Simulation summary

Na(100) (Im-3m)/BaWO4(001) (I4_1/a) stack | r2SCAN+rVV10 (remark: this method failed a lab check: work of separation) | work of separation (WoS) 0.332 J m-2
KI(100) (Fm-3m)/Ge(111) (Fd-3m) heterojunction, lattice match 2 | r2SCAN+rVV10 with HSE06 band edges | valence band offset of KI with respect to Ge -2.94 eV | conduction band offset of KI with respect to Ge 1.10 eV
ZnO/MgxZn1−xO (x = 0.1875), pseudomorphic on ZnO(10−10) | HSE06 + SOC | conduction band offset of Mg0.1875Zn0.8125O with respect to ZnO 0.232 eV | calculated energy gap of ZnO 2.47 eV | calculated energy gap of Mg0.1875Zn0.8125O 2.84 eV
Pm-3m FeRh(110) on Fm-3m Au(110) | r2SCAN+rVV10 | work of separation (WoS) 3.07 J m-2 | shortest film–substrate distance 2.59 Å | contact potential difference Φ(FeRh) − Φ(Au) -0.0373 eV
CaTiO3(100) (Pnma)/LiTaO3(11-20) (R3c) heterojunction | r2SCAN+rVV10 with HSE06 band edges | valence band offset of CaTiO3 with respect to LiTaO3 0.206 eV | conduction band offset of CaTiO3 with respect to LiTaO3 -1.11 eV
SrAg5(0001) (P6/mmm)/Ni3Si(111) (Pm-3m) stack | r2SCAN+rVV10 | work of separation (WoS) 2.55 J m-2 | shortest film–substrate distance 2.49 Å | contact potential difference Φ(SrAg5) − Φ(Ni3Si) -1.47 eV
Cu3Ag in contact with amorphous ZrO2 | DFT (r2SCAN) (remark: a learned potential made the glass; this method failed a lab check: effective work function on HfO₂) | Φm,eff 4.05 eV
Re(10-11) (P6_3/mmc)/AlN(10-10) (P6_3mc) stack, lattice match 2 | r2SCAN+rVV10 | shortest film–substrate distance 2.00 Å | interface dipole potential 1.33 eV
LaFeO3(100) (Pnma)/CdTe(110) (F-43m) heterojunction | r2SCAN+rVV10 with HSE06 band edges | valence band offset of LaFeO3 with respect to CdTe -1.60 eV | conduction band offset of LaFeO3 with respect to CdTe 0.770 eV
baddeleyite-type ZrO2(111)–Au(001) interface | r2SCAN+rVV10 (remark: this method failed a lab check: a work of adhesion's change between two substrates) | interfacial cleavage energy 0.730 J m-2 | work of adhesion (capped at twice the metal surface energy) 0.730 J m-2 | contact angle 118 deg
LuTaO4(11-1) (P2/c)/Rb2PtS2(011) (Immm) stack | r2SCAN+rVV10 | work of separation (WoS) 0.590 J m-2 | shortest film–substrate distance 2.81 Å | interface dipole potential 1.59 eV
La2NiGaSi2 (Imm2), compare: mixture | RPBE | V_RPBE 22.16 Å³/atom | ΔEf (RPBE) -0.724 eV atom⁻¹
PbS(110) (Fm-3m)/ZrO2(110) (Pca2_1) heterojunction | r2SCAN+rVV10 with HSE06 band edges | valence band offset of PbS with respect to ZrO2 2.87 eV | conduction band offset of PbS with respect to ZrO2 -2.19 eV
Im-3m Ta(110) on P63/mmc YCuO2(10-10) | r2SCAN+rVV10 | shortest film–substrate distance 2.06 Å | interface dipole potential 1.94 eV
VN(100) (Fm-3m)/TiN(100) (Fm-3m) stack | r2SCAN+rVV10 | work of separation (WoS) 3.63 J m-2 | shortest film–substrate distance 2.05 Å | contact potential difference Φ(VN) − Φ(TiN) 0.856 eV
CuGaS2(110) (I-42d)/Mg3Nb6O11(11-20) (P-3m1) stack | r2SCAN+rVV10 | work of separation (WoS) 1.17 J m-2 | shortest film–substrate distance 1.89 Å | interface dipole potential 1.61 eV